Computed values

| formula | symmetry | case | theory | remark | result |
|---|---|---|---|---|---|
| amorphous 4:1:1 indium-gallium-zinc oxide | - | O atom (bonded to 1 In, 1 Ga and 2 Zn; 2.55 Å from the defect) at an O vacancy holding one H (charge -1; as H on metal; the missing O was bonded to 3 In and 1 Zn; nearest metals In at 1.9 Å, Zn at 2.2 Å, In at 2.3 Å, In at 2.5 Å and Ga at 3.2 Å) | r2SCAN | such values missed their lab check; a learned potential made the glass; it may ionize in a larger cell; metals trap two of the electrons, and in HSE06 such forms are almost never as stable as charge +1; the sign means little, as η is near 1 | ¹⁷O QCC (C_Q) 2.49 MHz; quadrupolar asymmetry 0.97 |
| single tungsten adatom at an A-type step, with its square microfacet, on Ir(111) | - | - | r2SCAN+rVV10 | - | shortest distance to an Ir atom at the bottom of the step 2.44 angstrom; adatom Bader charge at the step's foot 1.03 e; magnitude of the Hirshfeld spin moment at the step's foot 0.00 μB |
| gas-phase dissociative ionization e⁻ + Ru(allyl)I(CO) → Ru(allyl)(CO) + I⁺ + 2 e⁻ | - | - | CCSD(T)//ωB97X-D3(BJ) | not checked against measurements; some of this molecule's thresholds have a large triples correction; includes a large, rough spin-orbit shift | thermochemical threshold at 0 K 13.28 eV |
| OH-terminated α-cristobalite SiO2(101) with 4.9 single Si-OH groups per nm² | - | band of the O-H stretch of OH bonded to Si (one mode per cell) at the reacting site before the step O-SiMe3* + MgCp2 → O-Mg(C5H5)* + Si(C5H5)Me3 (earlier: SiMe3(NMe2) binds at O-H and loses NMe2 as HNMe2), 1.6 nm² surface cell | PBEsol | such values missed their lab check in r2SCAN+rVV10 | harmonic wavenumber 3651 cm^-1 |
| β-Ga2O3 | C2/m | Li on Ga's site next to a vacancy of O, on the O site with 3 Ga neighbours at a mean 1.91 Å and the Ga site with 6 O neighbours at a mean 2.00 Å, net spin 1 μB at charge -1 and 0 μB at charge -2, in a metastable form at charge -2 | r2SCAN | one charge is never the lowest (negative U); the host also self-traps holes; such energies were too low in their lab check | vertical luminescence energy for valence-band hole capture, initial defect charge -2 0.97 eV |
| CH3OH(ads) → CH3O(ads) + H(ads) on Mo(110) at a CO precoverage of 12.5 nm⁻² | - | supercell area of 1.12 nm² | harmonic transition-state theory on RPBE//rev-vdW-DF2 | - | log10 kb (s⁻¹ per site, unit coverages) at 300 °C 3.6 |
| rutile TiO2 | P42/mnm | Co on Ti's site, charge -1, spin 2, about D2h symmetry, nucleus: Co with 6 O at 1.97 to 2.01 Å, part of the defect and with the most spin | r2SCAN on HSE06 geometries | transition-metal guests' couplings missed their lab check; the ground state is unsure; the orbital term is left out, and may be large; in a test radical the isotropic part was over 25% off the all-electron value | A_iso(⁵⁹Co) -138 MHz; ⁵⁹Co dipolar hyperfine term A_dip (A∥ = A_iso + 2A_dip) 41.4 MHz |
| 4H-SiC | - | P replacing C adjacent to Mg replacing Si (PC–MgSi), 4H polytype, charge state +2, C_3v symmetry | HSE06 at r2SCAN's lattice | the ground state's spin is unsure | interatomic distance d_Mg–C from the defect Mg, averaged over 3 adjacent C atoms 2.094 angstrom |
| the gas-phase ligand exchange Co(tmeda)Cl2 + SiH2I2 → Co(tmeda)ClI + SiH2ClI | - | tmeda: tetramethylethylenediamine | ωB97M-V//ωB97X-D3(BJ) | - | ratio of the Eckart tunneling-corrected to the uncorrected rate constant for the highest TS at 100 °C 1; ratio of the Eckart tunneling-corrected to the uncorrected rate constant for the highest TS at 200 °C 1; ratio of the Eckart tunneling-corrected to the uncorrected rate constant for the highest TS at 300 °C 1; ratio of the Eckart tunneling-corrected to the uncorrected rate constant for the highest TS at 400 °C 1 |
| 2H-MoSe2 | - | Mn replacing Mo (MnMo) | r2SCAN+rVV10 with HSE06 band edges | less sure for a partly filled d or f shell; a charge may not be stable; this method missed its lab check | charge-state transition level (−1/−2) referenced to the VBM 1.30 eV; charge-state transition level (−1/−2) under the CBM 0.09 eV |
| reaction Zr(CH3O)* + H* → Zr* + CH3OH* on Si-terminated ZrSi2(021) (axes c < a < b) | - | - | harmonic transition-state theory on rev-vdW-DF2 | this method missed its lab check on barriers; the path's real top is probably higher; only an estimate, as no saddle converged | common logarithm of the rate constant of the forward reaction in s⁻¹ per site, at 200 °C and unit coverages -12.0; common logarithm of the rate constant of the forward reaction in s⁻¹ per site, at 300 °C and unit coverages -7.5; common logarithm of the rate constant of the forward reaction in s⁻¹ per site, at 400 °C and unit coverages -4.3; log10 kb (s⁻¹ per site, unit coverages) at 300 °C 11.0 |
| GaSb | F-43m | under a constant hydrostatic pressure of 4 GPa, in tension along [111], other stresses relaxed, stress and strain counted from the hydrostatic state | r2SCAN | - | true tensile stress at 15% strain 13.4 GPa; true tensile stress at 17.5% strain 14.2 GPa; true tensile stress at 20% strain 14.6 GPa; true tensile stress at 22.5% strain 14.5 GPa; true tensile stress at 25% strain 14.3 GPa |
| amorphous HfO2 surface with 6.7 nm⁻² OH, modified by OH→F replacement at 5.0 nm⁻² | - | recoil ejection of HfF from the surface, one trajectory at a recoil energy of 26.71 eV, collective outward-normal kick to HfF including bridging ligands, 5 Hf-O and 1 F-Hf surface bonds, Hf 4.36 Å below the highest atom, 1.19 nm² cell, 0 K, departing species defined as the kicked atoms and any ligands hanging on them, excluding any that split off | r2SCAN molecular dynamics | may be off, as the trajectory didn't conserve energy well; a learned potential made the glass | peak retarding force on the leaving fragment 10.83 eV/Å; Δz at F_max for the departing fragment 7.32 angstrom |
| gas-phase dissociative ionization e⁻ + Nb(SiMe3)F4 → Nb(SiMe3)F3⁺ (rearranged) + F + 2 e⁻ | - | - | r2SCAN-D4//ωB97X-D3(BJ) | not checked against measurements; a ground state's spin is unsure | thermochemical threshold at 0 K 12.68 eV |
| hydroxylated (-111) face of monoclinic-phase ZrO2 with bridge-bonded OH at an areal density of 4.5 nm⁻² | - | band of the Hf-O stretch of O bonded to Hf and two Zr (one mode per cell) at the reacting site after the step O-H* + HfCl4 → O-HfCl3* + HCl, 1.3 nm² surface cell | PBEsol | not checked against measurements; the product may have lower forms | surface-normal component of the infrared intensity per cell 100 km/mol |
| hexagonal WS2 | P6_3/mmc | 2H, (0001)[2-1-10] shear, all other stress components relaxed | r2SCAN+rVV10 | - | shortest W–S bond length at peak stress among bonds present in the unstrained crystal 2.4 angstrom; longest W-S distance at maximum stress among pairs that are neighbours in the undeformed lattice 2.41 angstrom |